First-principles data

DFT-PBEsol gives AlGa2PS3 [Cm] an enthalpy of formation of -0.71 eV per atom. PET-OMAD-S (machine-learned potential) gives PbSn2CdS4 (lead tin cadmium sulfide) [P2/m] an enthalpy of formation of -0.49 eV per atom. DFT-PBEsol gives Mg4CoCu3 [P4/mmm] an enthalpy of formation of 0.03 eV per atom. DFT-PBEsol predicts that Lu2ZnPtO6 (lutetium zinc platinum oxide) [C2/m] has an enthalpy of formation of -2.22 eV per atom. DFT-PBEsol predicts that In3AsSb2 [P-3m1] (P3m1 order with 17% unlike pairs) (remark: doubtful: a label or description may not fit the structure that was computed) has an enthalpy of formation of -0.01 eV per atom. rev-vdW-DF2 predicts that PbZnTe2 (lead zinc telluride) [Amm2] has an enthalpy of formation of -0.18 eV per atom. rev-vdW-DF2 gives Zn4SbP3Br4 [Cm] an enthalpy of formation of -0.60 eV per atom. vdW-DF-C09 gives BaBi intermetallic [P63/mmc] an enthalpy of formation of -0.96 eV per atom. DFT-HSE06 gives PbCdCu2S3Te [Cm] an enthalpy of formation of -0.36 eV per atom. RPA@r²SCAN gives RuSi (ruthenium silicide) [Fm-3m] an enthalpy of formation of 0.14 eV per atom. When RuSi (phase not stated) is measured, the formation enthalpy is -15.9 kcal/mol (298 K). DFT-HSE06 predicts that WIr4 [I4/m] (remark: doubtful: it includes the strain energy of another functional's geometry) has an enthalpy of formation of -0.21 eV per atom. DFT-r2SCAN predicts that Sn2GeSi [R3m] has an enthalpy of formation of 0.13 eV per atom.